crystal & system & functional & remark & energy required to break the bond at T = 0 K [eV] \\
\hline
gas-phase dissociation Ge(OH)(Me-amd) → Ge(OH) + Me-amd & Me-amd: N,N'-dimethylacetamidinato & PBE0-D3(BJ)//ωB97X-D3(BJ) & not checked against measurements & 3.60 \\
GaH(NH$_2$) + NH$_2$ dissociation channel of the isolated GaH(NH$_2$)$_2$ molecule & - & CCSD(T)//ωB97X-D3(BJ) & not checked against measurements & 3.94 \\